First-principles data

Within MACE-MPA-0 (machine-learned potential), Ti2TaB6 (No. 191) (remark: without LO-TO splitting) is found to have a highest zone-center phonon of 900 cm⁻¹.
Within r²SCAN, ScNbO4 (No. 15) (remark: doubtful) is found to have a hole mass (harmonic mean over directions) of 2.541 m_e.
Y2VAsO8 (No. 119) was studied in mBEEF, where its hole mass (harmonic mean over directions) equals 4.130 m_e.
Within MS2, BaFe2P2 (No. 139) is found to have a density of states within about 0.4 eV of the Fermi level of 0.582 states/eV per atom.
Within PET-MAD-S 1.6+D3(BJ) (machine-learned potential), FrK4Br5 (No. 71) (uniaxially strained by +2.4% along [010]) is found to have a volume of 39.4 Å³ per atom.
Within r²SCAN, LaAgMo2O8 (I-4) is found to have a formation energy of -2.35 eV per atom.
Y3NbRu4 (No. 123) was studied in PET-OMat-S (machine-learned potential), where its lowest optical phonon at the zone centre (negative if imaginary) equals 52.29 cm⁻¹.
CdCuZn2 (No. 123) was studied in SCAN, where its density of states within about 0.2 eV of the Fermi level equals 0.180 states/eV per atom.
Y2SeS (No. 160) was studied in GGA-PBEsol, where its formation energy equals -2.03 eV per atom.
Ag2TlPO4 (No. 121) was studied in r²SCAN, where its hole mass (harmonic mean over directions) equals 1.385 m_e.
FeCoNi2 (No. 123) (+2% isotropic strain within the (001) plane) was studied in r2SCAN+SOC, where its magnetic moment equals 1.50 μB per atom.
Within HISS, TiSn3S3Se5 (P3m1) (+1.6% uniaxial strain along [1-100], other dimensions held) (remark: doubtful: the cells may differ in a second way, such as a distortion that only some of them made, so their differences needn't come from the stated change) is found to have a computed band gap of 1.20 eV.
C (R-3m) (+3.6% shear strain between [1-100] and [0001]) was studied in vdW-DF3-opt1 (remark: doubtful: the k-mesh, or the interpolation on it, may be too coarse; without LO-TO splitting), where its highest zone-center phonon equals 1571 cm⁻¹. In experiments on unstrained C (diamond, Fd-3m), the highest zone-centre phonon is 1332 cm⁻¹ (single crystal, Raman).
Li2TiTeO6 (No. 146) was studied in RPA@r2SCAN, where its formation energy equals -2.16 eV per atom.
Within r²SCAN, LiRh2In (No. 225) is found to have a volume of 14.8 Å³ per atom.
Within GGA-PBEsol, VRuCo2 (P4/mmm) is found to have a density of states within about 0.2 eV of the Fermi level of 0.978 states/eV per atom, a mean Fermi velocity of 3.319 10⁵ m/s, a shear modulus (Hill average) of 154.1 GPa, a Young's modulus (Hill average) of 392.0 GPa, an elastic constant C11 of 406.9 GPa and an elastic constant C12 of 244.8 GPa.
Na2PbCdCl6 (No. 146) was studied in OFR2, where its electron effective mass equals 0.87 electron masses.
Sb2CrO2Te3 (No. 139) (fixed Sb2CrO2Se3 cell) was studied in r²SCAN (remark: without LO-TO splitting), where its highest zone-center phonon equals 435 cm⁻¹.
Within HSEsol, hcp Ir (P63/mmc) (remark: doubtful: it includes the strain energy of another functional's geometry) is found to have an energy relative to the fcc structure of 118.3 meV/atom.
Within GGA-PBEsol, ZrCuIn (No. 194) (fixed ZrAuIn cell) is found to have a density of states within about 0.2 eV of the Fermi level of 0.350 states/eV per atom, a Drude plasma energy (mean over directions) of 2.958 eV, a Drude plasma energy (in the basal plane) of 3.087 eV, a Drude plasma energy (along c) of 2.679 eV, a resistivity times mean free path, ρλ (mean over directions) of 27.35 10⁻¹⁶ Ω m² and a resistivity times mean free path, ρλ (in the basal plane) of 25.01 10⁻¹⁶ Ω m².
Within HSE06+D3(BJ), InGa7Se6S2 (P3m1) (+1% uniaxial strain along [11-20]) is found to have a computed smallest direct gap of 1.668 eV, an energy relative to the unstrained cell of 0.676 meV/atom and a uniaxial stress, positive in tension of 0.921 GPa.
Within LAK, NaGeO6I (No. 149) is found to have an electron effective mass of 0.49 electron masses.
Within GGA-PBEsol, CuGaSnTe4 (No. 82) is found to have a volume of 30.1 Å³ per atom.
CaO (No. 194) (+1.5% isotropic strain within the (0001) plane) was studied in r2SCAN+D4, where its energy relative to the unstrained cell equals 5.270 meV/atom and its mean in-plane stress, positive in tension equals 4.021 GPa.
Within PET-OMat-S (machine-learned potential), MnBiSbO6 (No. 149) is found to have an elastic Debye temperature of 365.6 K.
Within HISS, CaYIr2Ga (No. 44) (applied [001]–[100] shear of +3%) is found to have a density of states within about 0.2 eV of the Fermi level of 0.390 states/eV per atom, an energy relative to the unstrained cell of 2.638 meV/atom and a shear stress of 1.403 GPa.
Within GGA-PBEsol, Al5P2AsBi2 (No. 119) is found to have a computed smallest direct gap of 0.274 eV.
Sc4PSb3 (No. 65) was studied in GGA-PBEsol, where its lowest optical phonon at the zone centre (negative if imaginary) equals 78.88 cm⁻¹.
HfMoSi2C4 (P3m1) (-1% biaxial strain in the (0001) plane) was studied in r²SCAN, where its computed band gap equals 0.00 eV.
Within r²SCAN, Mo2RhPt (No. 47) is found to have a density of states within about 0.2 eV of the Fermi level of 0.685 states/eV per atom, a mean Fermi velocity of 4.524 10⁵ m/s, a Drude plasma energy (mean over directions) of 6.163 eV and a resistivity times mean free path, ρλ (mean over directions) of 8.332 10⁻¹⁶ Ω m².
TlSnF3 (No. 148) was studied in r2SCAN+rVV10, where its elastic Debye temperature equals 76.96 K.
Mg3CdO4 (No. 47) was studied in HSE, where its computed smallest direct gap equals 4.410 eV.